orthorhombic MgGeN2 in Pna21, W substituting for Mg, 1 in 8 by r²SCAN => total magnetic moment per cell 2 Bohr magnetons
cubic LiScAuAl in No. 216, lutetium substitutional on scandium, 1 out of 8 by r²SCAN => calculated maximum gap around the Fermi energy 0.505 eV, calculated HOMO-LUMO energy gap ΔEHL 0.505 eV
TaGaOCl4, Br substituting for Cl in a sheet, 1 in 16 by HSE => substitution energy 0.39 eV
cubic Cu3BiO4 in No. 223, chlorine substitutional on oxygen, 1 out of 16 by GGA-PBEsol => substitution energy 1.73 eV
rhombohedral InGa6P5As2 in No. 160, neutral vacancy on the gallium sublattice (site 3 of 6), 42 atoms per supercell by GGA-PBEsol (remark: doubtful: the moment doesn't fit the electron count, so bands are partly filled on this k-mesh) => total magnetic moment per cell 0.625 Bohr magnetons, largest atomic spin magnetic moment 0.047 Bohr magnetons
monoclinic Hf5C4N in No. 12, (1 0 0) slab, t_film = 4.7 Å by r2SCAN+D3(BJ) => density of states N(E) averaged over approximately EF ± 0.2 eV 0.830 states/eV per atom
tetragonal Fe4IrAl5 in No. 123, (1 1 0) slab, t_film = 8.2 Å by GGA-PBEsol => surface energy per unit area 2.29 J m-2
InGa2 in Fd-3m, Pb substituting for In, 1 in 8 by AM05 (remark: doubtful: it includes the strain energy of another functional's geometry) => substitution energy 0.03 eV
monoclinic Hf2ZrSnS8 in No. 6, freestanding sheet, number of layers: 1 by rev-vdW-DF2 => EA 5.81 eV
monoclinic Zr2Mo3Si4 in No. 14 by HSE (remark: doubtful: it includes the strain energy of another functional's geometry) => ΔHf -0.75 eV/atom
PtTe, thin (101)-oriented layer, ~14 Å thick, outermost Te replaced by Se by HSE => ionization potential 5.51 eV
Zr2VGe6 in C222 by HSE12s => mean atomic volume 16.7 Å^3/atom
Ag2Cu7Al3 in Imm2, (010) surface, 16.6 Å film by r²SCAN => vacuum work function 4.49 eV
monoclinic V5Ni in No. 12 by TM => density of states N(E) averaged over approximately EF ± 0.4 eV 1.212 states/eV per atom
rhombohedral Na2AgPbCl6 in No. 146, calcium substitutional on sodium (site 1 of 2), 1 out of 8 by HSE => density of states N(E) averaged over approximately EF ± 0.4 eV 0.216 states/eV per atom
Cr3Si-type V3Ni, molybdenum substitutional on vanadium, 1 out of 24 by r²SCAN => density of states N(E) averaged over approximately EF ± 0.4 eV 1.279 states/eV per atom
monoclinic Na2MnSnO4 in No. 10, neutral hydrogen in an interstitial position, 32 atoms per supercell by PBEsol+DMFT => largest long-lived d-shell local moment in the paramagnetic state 4.850 Bohr magnetons, max. d-shell μ_inst 4.864 Bohr magnetons
Pt3CuAl6 in P3m1, neutral Cu-on-Al antisite (site 5 of 6), 40-atom cell, from the pure elements by PET-OMat-S (machine-learned potential) => E_form 1.19 eV
tetragonal ordered CdSn0.5Ge0.5As2 in No. 82, (1 0 0) slab, t_film = 15.1 Å by r²SCAN => EA 4.07 eV
tetragonal Ni5GaAs in No. 123 by r²SCAN => density of states N(E) averaged over approximately EF ± 0.4 eV 0.426 states/eV per atom
trigonal CsAgTeCl6 in No. 149 by SevenNet-l3i5 (machine-learned potential) => B0 9 GPa
tetragonal Ba2EuTaO6 in No. 87 by GGA-PBEsol => cell parameter a 5.952 Å, c-axis lattice parameter 8.554 Å
rhombohedral Sc2SiTe in No. 166, (10-10) slab, t_film = 4.5 Å by r2SCAN+SOC (remark: doubtful: it includes the strain energy of another functional's geometry) => surface energy per unit area 1.02 J m-2
tetragonal Ag2Sn in No. 139, (1 0 0) slab, t_film = 3.6 Å by r²SCAN (remark: doubtful) => density of states N(E) averaged over approximately EF ± 0.2 eV 0.598 states/eV per atom
β-ZnP2, mercury substitutional on zinc (site 2 of 2), 1 out of 16 by r²SCAN => substitution energy 1.02 eV
orthorhombic ordered In0.75Ga0.25Te0.25Se0.75 in No. 31, neutral gallium-on-selenium antisite defect (site 3 of 3), 32-atom simulation cell, with respect to the elemental phases by rVV10 => E_form 2.41 eV
rock salt GaTe in No. 225, bromine substitutional on tellurium, 1 out of 27 by r²SCAN => substitution energy -0.47 eV
Ta4Ir in I4/m, (100) surface, 10.7 Å film by optB86b-vdW => density of states N(E) averaged over approximately EF ± 0.2 eV 0.947 states/eV per atom
monoclinic Cd2HgS3 in No. 8 by sX-LDA => calculated maximum gap around the Fermi energy 1.221 eV, calculated HOMO-LUMO energy gap ΔEHL 1.221 eV
orthorhombic Mg2HgS3 in No. 43, (0 1 0) slab, t_film = 18.2 Å by HSE12 => calculated Eg^dir 3.296 eV
tetragonal TaNb14Rh in No. 123, neutral vacancy on the niobium sublattice (site 1 of 5), 32 atoms per supercell by r²SCAN => average outward breathing displacement of the defect's nearest neighbours -0.131 Å, largest displacement magnitude among host-lattice atoms 0.131 Å
Sr2InSbO6 in C2/m, N substituting for O (3-fold site), 1 in 18 by GGA-PBEsol => substitution energy 5.09 eV